At the r²SCAN+rVV10 level, the reaction Si-O + CH3OH → Si-OCH3 + H-O of one molecule with one Si-O bond in PSG with a cation fraction P/(P + Si) of 1/9 (model Si32P4O74) (reacted configuration for one typical 1.61 Å bond, starting first shell of attacked Si: 4 O, of departing O: 2 Si, starting angle at O 132°) (remark: the glass is a bond-switching model) shows an attacked-Si Bader charge of 3.26 e, an atoms-in-molecules (AIM) net charge of the leaving oxygen of -1.50 e, a net atomic charge of the molecule's O from Bader analysis of -1.39 e and a transferred-H Bader charge of 0.68 e.

At the r²SCAN+rVV10 level, the reaction Si-O + HBr → Si-Br + H-O of one molecule with one Si-O bond in non-crystalline SiOₓ of composition x = 1.75 (Si40O70 cell) (pre-reaction complex at a representative 1.62 Å Si–O bond, attacked Si coordinated by 4 O, leaving O by 2 Si at 127° to that bond) (remark: the glass is a bond-switching model) shows an attacked-Si Bader charge of 3.26 e, an atoms-in-molecules (AIM) net charge of the leaving oxygen of -1.64 e, a net atomic charge of the molecule's Br from Bader analysis of -0.15 e and a transferred-H Bader charge of 0.17 e.